First-principles data

Within DFT (LDA), polar orthorhombic (Pca21) Hf0.5Zr0.5O2 with Cr on 18.8% of the cation sites and compensating vacancies on 4.69% of the O sites (stress-free, one quasi-random Hf13Zr13Cr6O61 cell) (remark: not checked against measurements) is found to have a lattice parameter a of 5.120 Å, a cell parameter b of 4.978 Å and a cell parameter c of 4.994 Å.

Within DFT-PBEsol, wurtzite AlN alloyed with Zn and Zr at 16.7% and 16.7% of the cation sites, respectively ((0001) film, 0% biaxial strain, one Al32Zn8Zr8N48 SQS) (remark: not checked against measurements) is found to have a lattice parameter a of 3.225 Å and a cell parameter c of 5.055 Å.

perovskite-phase SrTiO3 ((001) film clamped to the lattice of SrIrO3, space group Ima2, pseudocubic axes a ≤ b) was studied in DFT-PBEsol (remark: not checked against measurements), where its lattice parameter a equals 3.927 Å, its unit-cell edge length b equals 3.927 Å, its unit-cell edge length c equals 3.860 Å, its volume per formula unit equals 59.53 Å3 and its average bond angle at the anions bridging octahedra equals 169.6 deg.

cubic (B1) Al0.67Sc0.33N with 2.08% cation-site Be and 2.08% anion-site O substitution (fully relaxed, single Al31Sc16BeN47O SQS) was studied in DFT (LDA) (remark: not checked against measurements), where its lattice parameter a equals 4.174 Å.

Within DFT-HSE06, wurtzite GaN alloyed with Li and Ti at 12.5% and 25% of the cation sites, respectively (fully relaxed, single Ga30Ti12Li6N48 SQS) (remark: not checked against measurements) is found to have a lattice parameter a of 3.235 Å and a cell parameter c of 5.102 Å.

Within DFT (LDA), wurtzite GaN alloyed with Zn and Ti at 16.7% and 16.7% of the cation sites, respectively ((0001) film, +2% biaxial strain, one Ga32Zn8Ti8N48 SQS) (remark: not checked against measurements) is found to have a lattice parameter a of 3.244 Å and a cell parameter c of 5.064 Å.

Within DFT-r2SCAN, rocksalt-structured Al0.75Sc0.25N with 2.08% of its cation sites taken by Zn and 2.08% by Si (fully relaxed, single Al34Sc12SiZnN48 SQS) (remark: not checked against measurements) is found to have a lattice parameter a of 4.177 Å.

Within DFT-PBEsol, silicon nitride [P63/m, no. 176] (β-Si3N4 structure) is found to have a lattice parameter a of 7.629 Å and a cell parameter along the c axis of 2.911 Å.